Simulation summary

UNiP2 (I4/mmm) by r2SCAN -> magnetisation μ0M 0.28 T, degree of spin polarisation at the Fermi energy 59 %
Cs2SrV4O12 (P4/mmm) by HSE06 -> calculated direct gap Eg^dir 4.23 eV, bandgap calculated with spin–orbit coupling (SOC) 4.23 eV
Zr2CuSi4 (No. 63) by r2SCAN (remark: metallic, and in good metals electrons carry most of the heat) -> carrier thermal conductivity at 300 K according to the Wiedemann–Franz law 28 W m⁻¹ K⁻¹, Pugh's ratio B/G 1.37, longitudinal sound velocity 7.07 km/s, transverse sound velocity 4.30 km/s, average sound speed v_avg 4.75 km/s, θ_Debye 561 K, minimum lattice thermal conductivity 1.4 W m⁻¹ K⁻¹
Y2CdF8 (C2/m) by r2SCAN -> calculated electronic band gap 6.0 eV
Sn3Bi (No. 225) by r²SCAN+rVV10 -> avg. Bader charge (Sn) 0.02 e, avg. Bader charge (Bi) -0.06 e
Hf2InN (R3m) by r2SCAN (remark: metallic, and in good metals electrons carry most of the heat) -> carrier thermal conductivity at 300 K according to the Wiedemann–Franz law 30 W m⁻¹ K⁻¹, Pugh's ratio B/G 1.57, longitudinal sound velocity 4.87 km/s, transverse sound velocity 2.86 km/s, average sound speed v_avg 3.17 km/s, θ_Debye 369 K, minimum lattice thermal conductivity 0.90 W m⁻¹ K⁻¹
YMgRu (No. 14) by r2SCAN -> ε2^inter(0.5 eV) 63, ε2^inter(0.75 eV) 38, ε2^inter(1 eV) 35, ε2^inter(1.25 eV) 29, ε2^inter(1.5 eV) 28, ε2^inter(2 eV) 23
Ta2MoPd (P4/mmm) by r2SCAN -> tantalum 5d density of states at the Fermi energy per eV per tantalum atom 0.95, molybdenum 4d density of states at the Fermi energy per eV per molybdenum atom 0.36, palladium 4d density of states at the Fermi energy per eV per palladium atom 0.42
Rb6GaAs3 (No. 11) by r²SCAN+rVV10 -> energy above the convex hull 0.0 meV per atom, E_coh per atom 2.28 eV atom⁻¹, ρ 3.98 g/cm³
half-Heusler MnPdSb (No. 216) by r2SCAN -> wavelength of the reflectance dip 690 nm, reflectance at the dip 24 %
ScZr3Ir2 (No. 26) by r2SCAN -> ε2^inter(0.5 eV) 51, ε2^inter(0.75 eV) 30, ε2^inter(1 eV) 26, ε2^inter(1.25 eV) 23, ε2^inter(1.5 eV) 22, ε2^inter(2 eV) 18
Ba2AlSn2 (No. 72) by r2SCAN -> single-crystal elastic constant C44 10.0 GPa, single-crystal elastic constant C55 15.7 GPa, single-crystal elastic constant C66 11.2 GPa
SnVSe2 (No. 187) by r2SCAN -> unscreened intraband plasma energy 3.94 eV, lowest plasmon energy 7.19 eV, solar energy absorption of an opaque layer 48 %, visible light transmission (VLT) through a 10 nm film 35 %, ⟨ε2^inter⟩ (800–2500 nm) 18
Cs2CeInBr6 (No. 59) by r²SCAN+U -> energy above the convex hull 40 meV per atom, ρ 3.71 g/cm³
Fe2MoAl (No. 123) by r2SCAN -> Drude plasma energy ħΩ_p 2.48 eV, rms Fermi velocity ⟨v_F²⟩^(1/2) 2.17 ×10⁵ m/s, ρ0λ product 18.9 ×10⁻¹⁶ Ω m², ħω_p,min 2.27 eV, maximum plasma energy ħω_p 2.58 eV, best-axis ρλ 18.5 ×10⁻¹⁶ Ω m²
TiPt2Zn (No. 59) by r2SCAN -> small-sphere absorption in water over the 400–700 nm range 12 μm²/μm³, small-sphere absorption in water over the 700–1350 nm range 3.9 μm²/μm³